Crystal; System; Theory; min. d(O–Ru), adsorbate O to surface Ru [Å]; Largest change in carbon-oxygen bond length on adsorption [Å]; Largest change in oxygen-hydrogen bond length on adsorption [Å]; Largest Δr(C–C) upon adsorption [Å]
acetic acid adsorbed on clean Ru(0001); molecularly adsorbed at 0.99 per nm²; r2SCAN+rVV10; 2.15; -0.048; 0.038; -0.008